Crystal  System  Theory  Remark  ⁶⁷Zn quadrupolar coupling constant C_Q [MHz]
amorphous Ga-Zn oxide (Ga:Zn = 1:1)  Zn atom (bonded to 4 O; 3.53 Å from the defect) at an O vacancy (charge 0; the missing O was bonded to 1 Ga and 2 Zn; nearest metals Ga at 1.5 Å, Zn at 1.6 Å, Zn at 1.7 Å, Zn at 3.5 Å and Zn at 3.6 Å)  HSE06 on r2SCAN geometries  such values missed their lab check; a learned potential made the glass  29.6